a-InGaZnO₄ at a low density of 5.53 g/cm³, O atom (bonded to 2 Ga and 1 Zn; 2.67 Å from the defect) at an O vacancy holding one H (charge -1; as H on metal; the missing O was bonded to 1 Ga and 2 Zn; nearest metals Ga at 1.6 Å, Zn at 2.4 Å, Zn at 2.8 Å, Zn at 3.3 Å and Ga at 3.3 Å) / LAK on r²SCAN geometries (remark: such values missed their lab check; a learned potential made the glass; metals trap two of the electrons, and in HSE06 such forms are almost never as stable as charge +1) / ¹⁷O C_Q: 4.55 MHz